First-principles data

Within r2SCAN, HfZr3O8 (P1) (+1.5% biaxial strain in the (001) plane, other dimensions held) is found to have a mean NN distance of 2.081 angstrom, a shortest O–neighbor distance in the first coordination shell of 2.044 angstrom and a maximum distance from O to its first-shell neighbors of 2.312 angstrom.

orthorhombic Hf4Ru3Co (Pmmm) (on the lattice of Hf4Fe3Co) was studied in PBEsol+DMFT, where its largest lasting magnetic moment of any d shell in the paramagnetic regime equals 0.406 μ_B, its largest instantaneous d-shell magnetic moment equals 1.458 μ_B and its mass enhancement m*/m equals 1.335.

Within HSE06+D3(BJ), monoclinic V2TiReS8 (Pm) (remark: doubtful: it includes the strain energy of another functional's geometry) is found to have a heat of formation of -1.09 eV per atom.

Within HSE06, hexagonal Ti2TaC (P63/mmc) (at 10 GPa) is found to have an electronic density of states near the Fermi level (within about 0.2 eV) of 0.607 states/eV per atom.